Task: estimate the r2SCAN, harmonic result for intermetallic Fe2VAl (R3m, no. 160).
Answer: lowest optical phonon frequency ω_opt(Γ) in r2SCAN (< 0 if imaginary) 95 cm-1, highest zone-centre mode frequency from r²SCAN, neglecting LO–TO splitting 418 cm-1, minimum r2SCAN phonon frequency at cell-doubling zone-boundary points (negative if imaginary) 48 cm-1, softest unstable phonon frequency calculated with the r2SCAN functional (negative, or 0 if there is none) 0 cm-1, highest phonon frequency calculated with r2SCAN 442 cm-1 and average phonon frequency (r2SCAN) 289 cm-1

Task: estimate the r2SCAN+rVV10 result for the zinc titanium oxide Zn2TiO4 (I-42d, no. 122).
Answer: vertical energy gap from the conduction band edge to the next band up 0.73 eV, minimum splitting between the top two valence bands near the VBM 0.00 eV, effective hole mass mh* along the direction of smallest mass 2.88 m_0, highest hole effective mass in any crystal direction 5.50 m_0, energy separation between the VBM and the opposite-spin valence band edge 0.00 eV and VB1–VB2 splitting at the VBM 0.15 eV

Q: What does r²SCAN give for the lanthanum tantalum oxide LaTaO4 (Pbcm, no. 57)?
A: The mass density is 7.67 g/cm³, the formation energy with respect to competing phases is 19 meV per atom and the energy of cohesion is 7.38 eV atom⁻¹.

Task: estimate the r²SCAN result for Pb2ZnTeF4 (Pmn21).
Answer: net magnetic moment μ 0.00 μ_B/atom

Q: What does r2SCAN+rVV10 give for the (221) surface of K2Cd3Te4 (Pm)?
A: The γ_surf is 0.36 J/m².

Q: What does r²SCAN give for Bi2CuO6 (I4/m)?
A: The mass density is 6.61 g/cm³, the formation energy with respect to competing phases is 165 meV per atom and the energy of cohesion is 3.59 eV atom⁻¹.

Task: estimate the r2SCAN+U+rVV10 result for Mn13As12O38H14 (P-1, no. 2).
Answer: enthalpy of formation -1.51 eV atom⁻¹

Q: What does r2SCAN+rVV10 give for a Bi3AsTe3(101) slab (P21/m, no. 11)?
A: The γ_surf is 0.25 J/m².